ZrNiGa (space group P63/mmc) by OFR2 → mean density of states in a window of roughly ±0.2 eV centred on EF 0.932 states/eV per atom
β-molybdenum digermanide (space group I4/mmm), under uniaxial strain of +3% in the [100] direction by TASK → mean density of states in a window of roughly ±0.2 eV centred on EF 0.134 states/eV per atom
SnGe₃ (space group R3m), pressurized to 1 GPa by DFT (r2SCAN) → mean density of states in a window of roughly ±0.2 eV centred on EF 0.032 states/eV per atom
MgLaIrGe2 (space group I-4m2), +1.2% uniaxial strain along [001] by hybrid DFT (HSE06) → mean density of states in a window of roughly ±0.2 eV centred on EF 0.309 states/eV per atom, E_strained − E_unstrained 1.381 meV per atom, uniaxial normal stress (compression negative) 1.811 GPa
CuInSe2 (space group R-3m), +3% biaxial strain in the (0001) plane by DFT (PBEsol) → mean density of states in a window of roughly ±0.2 eV centred on EF 0.517 states/eV per atom, mean Fermi speed 4.596 10⁵ m/s, E_strained − E_unstrained 12.97 meV per atom, mean in-plane stress σ∥ (positive = tensile) 3.357 GPa
In₄BPSb₄ (space group R3m) by DFT (PBEsol) → mean density of states in a window of roughly ±0.2 eV centred on EF 0.158 states/eV per atom
SnNi₂Sb (space group P6̄m2), +1.5% (112̄0) biaxial strain by DFT (LDA) → mean density of states in a window of roughly ±0.2 eV centred on EF 0.523 states/eV per atom, mean Fermi speed 6.169 10⁵ m/s
RhCdSi₂ (space group P4/nmm) by v2-sregTM → mean density of states in a window of roughly ±0.2 eV centred on EF 0.301 states/eV per atom